RPBE ΔSCF on r2SCAN+rVV10 geometries gives a Cl atom (bonded to Si) of intact adsorbed Si(nPr)Cl3 on bare Ru(0001) (coverage 0.99 per nm²) (remark: not checked against measurements; at best metastable, as a reacted form is lower; the hole is probably overscreened in this small cell; a charge-transfer final state, so the main line may lie higher) a core-level Cl 2p3/2 binding-energy shift (relative to Cl bonded to Si in gaseous Si(nPr)Cl3, after adding the adsorbate-free surface's work function) of -0.64 eV. ωB97M-V//ωB97X-D3(BJ) predicts that gaseous TiOI (name: iodooxotitanium) (remark: not checked against measurements; unsure, as CCSD(T) disagrees) has an IE_v of 8.65 eV and an adiabatic ionization potential of 8.13 eV. r2SCAN+rVV10 predicts that a surface Ir atom (bonded to H and 9 Ir; 1.2 Å below the adsorbate-free surface's top heavy atom) beside reacted pyridine (split into C5H4N (on Ir and O) and H (on Ir)) on Ir(111), with a quarter layer of O in fcc hollows (2×2) (coverage 0.98 per nm²) (remark: other products may be lower) has an iridium–hydrogen bond length of 1.59 Å, a minimum Ir–Ir bond length of 2.65 Å and a largest bond length d(Ir–Ir) of 2.77 Å. rev-vdW-DF2 predicts that AlF2 adsorbed on the Rh(111) surface (remark: this method missed its lab check) has a formation energy E_f with respect to solid aluminum and gaseous HF and H2 of -4.05 eV. PBEsol + Boltzmann transport with electron-phonon scattering predicts that LiIrAl2 (space group Fm-3m, cubic) (remark: the same calculation in r2SCAN missed its lab check) has a phonon contribution to the electrical resistivity at 295 K of 9.45 μΩ-cm and a phonon-limited electron mean free path at 295 K, calculated as ρλ divided by the phonon-limited resistivity of 8.91 nm. DFT (r2SCAN) gives scandium-doped Hf0.5Zr0.5O2 in the polar Pca2_1 phase, Sc on 6.25% of cation sites with compensating V_O on 1.56% of O sites (film orientation (001), -3% biaxial strain, Hf15Zr15Sc2O63 simulation cell, one quasi-random structure) (remark: not checked against measurements) a direction-averaged clamped-strain static permittivity of 21.4, an out-of-plane static relative permittivity of the film, strain-clamped of 24.2, an ε∞ (mean) of 4.85, a clamped static relative permittivity along a (long axis) of 18.4, a constant-strain static dielectric constant, b-axis component of 21.5 and a clamped static relative permittivity along the polar axis c of 24.2. DFT (r2SCAN) gives fcc Rh(100) under a thin melt-quenched SiO2 layer deposited with about 4 extra O atoms per nm² (overlayer of 43 atoms/nm², configurational average (n = 2), 116 Å² surface supercell) (remark: not checked against measurements; a learned potential made the layer) a fraction of reflected electrons with conserved in-plane wavevector of 0.23 and a fraction of electrons reflected into a different band of 0.51. DFT (r2SCAN) gives interstitial nickel (Ni_i) in B3 AlAs a Bader charge of the Ni atom in charge state +1 of -0.10 e and a Bader charge of the Ni atom in charge state 0 of -0.39 e. LAK on r2SCAN geometries gives an O atom (bonded to 4 Zn; 3.00 Å from the defect) at an O vacancy (charge +2; the missing O was bonded to 4 Zn; nearest metals Zn at 2.0 Å, Zn at 2.4 Å, Zn at 2.4 Å, Zn at 2.5 Å and Zn at 3.2 Å) in amorphous ternary oxide containing indium and zinc in a mole ratio of 1 to 5 (remark: such values missed their lab check; a learned potential made the glass; includes a lasting rearrangement of the glass; the sign means little, as η is near 1) an electric quadrupole coupling constant C_Q of the O-17 nucleus of 2.27 MHz. r2SCAN ΔSCF predicts that an In atom (neighbours O at 2.08, 2.16, 2.18, 2.18 and 2.28 Å; H at 1.94 Å; nearest metal Ga at 3.09 Å; 1.94 Å from the defect) at an O vacancy holding one H (charge -1; as H on metal; the missing O was bonded to 3 In and 1 Ga; nearest metals Ga at 2.0 Å, In at 2.3 Å, In at 2.3 Å, In at 2.8 Å and Zn at 3.5 Å) in a-InGaZnO (In:Ga:Zn = 3:2:1) (remark: not checked against measurements; a learned potential made the glass; it may ionize in a larger cell; metals trap two of the electrons, and in HSE06 such forms are almost never as stable as charge +1; includes a lasting rearrangement of the glass; without the cell's charged background, about 0.2 eV higher per unit of positive charge) has an In 3d XPS binding energy shift vs. the mean over In atoms in the defect-free film of -0.19 eV. harmonic transition-state theory on RPBE//rev-vdW-DF2 gives SiBr3CH3* → SiBr2CH3* + Br* on the Si-terminated tetragonal WSi2(112) surface (remark: the reactant is unbound in this method, so this means little) a log10 kf(200 °C) in s⁻¹ of 5.1, a log10 kf(300 °C) in s⁻¹ of 6.4 and a log10 kf(400 °C) in s⁻¹ of 7.4. ωB97M-V//r2SCAN+rVV10 predicts that (cyclopentadienyl)trimethoxohafnium adsorbed on Si(100)-(2×1), with one H on each dimer atom (1.18 nm² cell) (remark: not checked against measurements) has a molecular adsorption energy (negative if bound) of -0.67 eV.